Simulation summary

Task: estimate the r²SCAN result for the L12 Mn₃Ge(110) surface.
Answer: E_surf 1.61 J/m2

Task: estimate the r²SCAN+rVV10 result for the orthorhombic BeBrCl(010) surface (Cmc2₁).
Answer: E_surf 0.11 J/m2

Task: estimate the r²SCAN result for the tetragonal CuAl₂O₄(110) surface (I4₁/amd).
Answer: E_surf 1.41 J/m2

Task: estimate the r²SCAN+rVV10 result for the monoclinic Cd₄TlBiAs₄(111̄) surface (P2/m).
Answer: E_surf 0.48 J/m2

Q: What does PBEsol give for the (0001) surface of TiTaNb3Te2Se6 (P63/mmc)?
A: The E_surf is 0.69 J/m2.

Task: estimate the r²SCAN+rVV10 result for the orthorhombic SbC₂N₂F₅(041) surface (Cmcm).
Answer: E_surf 0.17 J/m2

Task: estimate the r²SCAN result for the tetragonal Fe₂Co₄AlSi(100) surface (P4/mmm).
Answer: E_surf 2.53 J/m2

Task: estimate the r²SCAN+rVV10 result for the (213) surface of NbMn2 (I4/mmm).
Answer: E_surf 2.52 J/m2

Q: What does r²SCAN give for the rhombohedral SrZrO₃(101̄4) surface (R3̄c)?
A: The E_surf is 1.27 J/m2.

Q: What does r²SCAN give for the orthorhombic YReN₃(110) surface (Pnma)?
A: The E_surf is 1.30 J/m2.

Task: estimate the PBEsol result for the orthorhombic MnTh₂N₃(013) surface (Immm).
Answer: E_surf 1.60 J/m2

Task: estimate the r²SCAN result for the rhombohedral ScTiMn₄(213̄1) surface (R3m).
Answer: E_surf 1.86 J/m2

Task: estimate the r²SCAN result for the (010) surface of BaSbTe3 (P212121).
Answer: E_surf 0.30 J/m2

Task: estimate the r²SCAN+rVV10 result for the rhombohedral Ba₂Hg₆ScCr₃Os₄O₂₄(0001) surface (R3̄) (remark: may be polar).
Answer: E_surf 1.35 J/m2

Q: What does PBEsol give for the orthorhombic Tl₂SnS₂(001) surface (Fddd)?
A: The E_surf is 0.12 J/m2.

Q: What does r²SCAN give for the tetragonal CsCuGeS₄(112) surface (P4₂/mnm)?
A: The E_surf is 0.23 J/m2.

Task: estimate the r²SCAN+D4 result for the (41-50) surface of S (R-3).
Answer: E_surf 0.17 J/m2

Task: estimate the r²SCAN result for the orthorhombic ClF₅(111) surface (Pnma).
Answer: E_surf 0.02 J/m2

Task: estimate the r²SCAN result for the (120) surface of MgFe4P2 (Pnnm).
Answer: E_surf 1.75 J/m2

Q: What does r²SCAN give for the (111) surface of NaAl22As13Te14 (F-43m) (remark: may be polar)?
A: The E_surf is 0.83 J/m2.

Task: estimate the r²SCAN+rVV10 result for the cubic ordered Mg₀.₁₂₅Hg₀.₈₇₅Te(100) surface (F4̄3m).
Answer: E_surf 0.23 J/m2

Q: What does r²SCAN+rVV10 give for the tetragonal AgInSn₂As₄(110) surface (I4̄)?
A: The E_surf is 0.71 J/m2.

Task: estimate the r²SCAN result for the full-Heusler Fe₂NbAl(111) surface (NSP calculation) (remark: may be polar).
Answer: E_surf 3.52 J/m2

Task: estimate the r²SCAN result for the (011) surface of FeNi2Ge3 (Pnma).
Answer: E_surf 1.62 J/m2